DFT results

Within HSE06 hybrid DFT, the (100) surface of ordered Ta0.5Nb1.5C [Pmn21] (9.2 Å film) (remark: doubtful: it includes the strain energy of another functional's geometry) is found to have a surface energy of 3.51 J/m2.
Mn substituting for Ni in NbNi2 [Fd-3m] (1 in 16) was studied in r2SCAN meta-GGA, where its density of states within about 0.4 eV of the Fermi level equals 0.997 states/eV per atom, its spin polarisation near the Fermi level equals 8.51 %, its net spin moment of the cell equals 13.22 μB and its largest spin moment on one atom equals 3.032 μB.
Within PET-OMat-S (machine-learned potential), Li_Al in W-Al compound WAl12 [Im-3] (1 in 48) is found to have a substitution energy of 0.34 eV.
The (11-20) surface of sodium diselenide [P63/mmc] (9.3 Å film) was studied in r2SCAN meta-GGA, where its ionization potential equals 4.34 eV.
The (11-20) surface of ordered Ba0.5Ca0.5As [P-6m2] (11.8 Å film) was studied in GGA-PBEsol, where its surface energy equals 0.80 J/m2.
Within B1WC, calcium magnesium copper phosphide (Ca3Mg2Cu2P4) [P-3m1] is found to have a theoretical widest gap near the Fermi level of 1.140 eV and a theoretical gap between filled and empty levels of 1.140 eV.
The (010) surface of Ag3SF2 [Immm] (4.9 Å film) was studied in r2SCAN+SOC (remark: doubtful: it includes the strain energy of another functional's geometry), where its surface energy equals 0.42 J/m2.
The (010) surface of V-Mo compound VMo3 [Immm] (10.9 Å film) was studied in r2SCAN+SOC, where its work function equals 4.59 eV.
Ti_In (site 2 of 2) in monoclinic indium vanadate [C2/m] (1 in 4) was studied in r2SCAN meta-GGA, where its theoretical gap between filled and empty levels equals 0.177 eV.
the Fe-Sn compound Fe8Sn [I4/mmm] was studied in PET-OMat-S (machine-learned potential), where its formation energy equals 0.12 eV/atom.
YLu3W4N12 [C2] was studied in r2SCAN meta-GGA, where its hole mass (harmonic mean over directions) equals 0.901 m_e and its energy of mixing from YWN3 and LuWN3 in the C2/c structure equals 6.176 meV/atom.
N_C (site 1 of 2) in Ti5C4O [R-3m] (1 in 16) was studied in r2SCAN meta-GGA, where its lattice constant a equals 3.053 Å, its lattice constant c equals 37.41 Å, its mean distance from the doped site to its 6 nearest neighbours equals 2.149 Å and its change in volume per atom equals -0.378 %.
the Mn-Co-Ni compound Mn4Co5Ni [P4/mmm] was studied in GGA-PBEsol, where its density of states within about 0.4 eV of the Fermi level equals 1.218 states/eV per atom, its spin polarisation near the Fermi level equals 17.51 % and its largest spin moment on one atom equals 2.711 μB.
Within HSE06 hybrid DFT, Mg_Ga (site 1 of 2) in indium gallium aluminum antimonide (InGa2Al2Sb5) [Cm] (1 in 6) is found to have a theoretical widest gap near the Fermi level of 1.173 eV and a theoretical gap between filled and empty levels of 0.000 eV.
The (001) surface of cesium ruthenium oxide (Cs4RuO4) [I4/m] (5.9 Å film) was studied in HSE06 hybrid DFT (remark: not the ground state), where its electron affinity equals 0.70 eV.
the La-Hf compound La4Hf3 [I4/mmm] was studied in r2SCAN meta-GGA, where its density of states within about 0.4 eV of the Fermi level equals 1.280 states/eV per atom.